First-principles data

Cr3Si-type OsNb3(210) was studied in DFT (PBEsol), where its surface energy σ equals 2.94 J m⁻².
Ir2LaGe2(112) [P4/nmm, tetragonal] was studied in r²SCAN+rVV10, where its surface energy σ equals 1.60 J m⁻².
Within r2SCAN meta-GGA, V47LaN24(111) [Cm, monoclinic] is found to have a surface energy σ of 2.49 J m⁻².
Within r²SCAN+rVV10, SnCu2Te2Se(101) [Imm2, orthorhombic] is found to have a surface energy σ of 0.41 J m⁻².
Hg2Ti4N(311) [Fd-3m, cubic] was studied in r²SCAN+rVV10, where its surface energy σ equals 1.71 J m⁻².
GdLi3Sb2(0001) [P-3m1, trigonal] was studied in r2SCAN meta-GGA (remark: may be polar), where its surface energy σ equals 0.67 J m⁻².
Within r²SCAN+rVV10, AlMg4(110) [Immm, orthorhombic] is found to have a surface energy σ of 0.70 J m⁻².
Within r2SCAN meta-GGA, Au6PtBa12(110) [Im-3, cubic] is found to have a surface energy σ of 0.28 J m⁻².
IrLa5Se4(110) [I4/m, tetragonal] was studied in r2SCAN meta-GGA, where its surface energy σ equals 0.71 J m⁻².
Within r2SCAN meta-GGA, W5Ta3(211) [Im-3m, cubic] is found to have a surface energy σ of 3.58 J m⁻².
Within r2SCAN meta-GGA, PbZn8Ge3Si4P16(101) [I-4, tetragonal] (remark: perhaps lowered by a distortion) is found to have a surface energy σ of 0.94 J m⁻².
Within r2SCAN meta-GGA, In15Ag16HoSe16S16(10-1) [C2, monoclinic] is found to have a surface energy σ of 0.58 J m⁻².
HfIn2S3(10-1) [P21/m, monoclinic] was studied in r2SCAN meta-GGA, where its surface energy σ equals 0.09 J m⁻².
Within r2SCAN meta-GGA, the (111) surface of Zr3Si [P42/n] is found to have a surface energy σ of 1.95 J m⁻².
ZnY3C3(110) [P4/mmm, tetragonal] was studied in r²SCAN+D4, where its surface energy σ equals 1.17 J m⁻².
Within r2SCAN meta-GGA, Au2S(221) [Pn-3m, cubic] is found to have a surface energy σ of 0.56 J m⁻².
Co4La3Si4(103) [Immm, orthorhombic] was studied in r2SCAN meta-GGA, where its surface energy σ equals 1.23 J m⁻².
Within r2SCAN meta-GGA, VTa(001) [Cmmm, orthorhombic] is found to have a surface energy σ of 2.53 J m⁻².
CdBaO2(011) [Pnma, orthorhombic] was studied in r2SCAN meta-GGA, where its surface energy σ equals 0.86 J m⁻².
Mo5W7(131) [Cmmm, orthorhombic] was studied in r2SCAN meta-GGA, where its surface energy σ equals 3.48 J m⁻².
Zr7GeO16(011) [P1, triclinic] was studied in r2SCAN meta-GGA, where its surface energy σ equals 1.20 J m⁻².
Sr2SbCl(10-17) [R-3m, rhombohedral] was studied in r2SCAN meta-GGA, where its surface energy σ equals 0.35 J m⁻².
Co2Zr4N(111) [Fd-3m, cubic] was studied in r2SCAN meta-GGA, where its surface energy σ equals 2.03 J m⁻².
Within r2SCAN meta-GGA, LaCa8(110) [I4/mmm, tetragonal] is found to have a surface energy σ of 0.46 J m⁻².
Within r2SCAN meta-GGA, the (11-20) surface of CaHfO3 [R3c] is found to have a surface energy σ of 1.44 J m⁻².
Within r²SCAN+rVV10, Sb2N5F11(11-1) [C2/c, monoclinic] is found to have a surface energy σ of 0.15 J m⁻².
MoZr2Si2(211) [P4/mbm, tetragonal] was studied in r2SCAN meta-GGA, where its surface energy σ equals 2.17 J m⁻².
Within r2SCAN meta-GGA, MgSb2P2O10H2(10-1) [P1, triclinic] is found to have a surface energy σ of 0.44 J m⁻².
The (0001) surface of Al6C3N2 [R-3m] was studied in r2SCAN meta-GGA, where its surface energy σ equals 0.94 J m⁻².
Within DFT (PBEsol), HgTi2N(10-10) [P63/mmc, hexagonal] is found to have a surface energy σ of 1.77 J m⁻².
Within r2SCAN meta-GGA, FeMo11Si24(010) [C2, monoclinic] (remark: may be polar) is found to have a surface energy σ of 1.92 J m⁻².
The (001) surface of SrIrIn2 [Cmcm] was studied in r2SCAN meta-GGA, where its surface energy σ equals 0.93 J m⁻².